Calculations on the (11-24) face of BiCoTeO6 (P-31c) (NM calculation) with r2SCAN yield a surface energy of 1.11 J m-2.
Calculations on InAl3Sb4 (Pmm2) with r2SCAN+rVV10 yield a calculated direct gap E_g^dir of 0.98 eV.
Calculations on Rb5Ca2Y2TaO10 (C2/m) with r2SCAN yield an average volume per atom of 16.5 Å^3/atom.
Calculations on the (101) face of Li4Zn3S5 (I-4m2) with r2SCAN (remark: may be polar) yield a surface energy of 0.56 J m-2.
Calculations on the (0001) face of TiInB (P-3m1) with r2SCAN yield a surface energy of 0.26 J m-2.
Calculations on alphaII-vanadyl phosphate with r2SCAN+rVV10 yield a shear modulus of elasticity of 52 GPa and a Young's modulus E of 119 GPa.
With r2SCAN, we obtain for Mg13Cd4Al12 (I-43m) a ΔH_f of 0.02 eV/atom.
With HSE06, we obtain for calcium pyroarsenate (Fd-3m) a theoretical density of 4.86 g/cm³ and an E_compound − E_competing phases of 242 meV/atom.
Calculations on the (001) face of magnesium molybdate (P-1) with r2SCAN+rVV10 yield a surface energy of 0.57 J m-2.
Calculations on Tb7MnBr12 (R-3) with r2SCAN+rVV10 yield a shear modulus of elasticity of 14 GPa and a Young's modulus E of 35 GPa.
Calculations on Ac2TiO5 (Pna21) with r2SCAN yield a shear modulus of elasticity of 48 GPa and a Young's modulus E of 123 GPa.
With r2SCAN+rVV10, we obtain for SrTeSe3 (P212121) a bulk modulus B_0 of 33 GPa.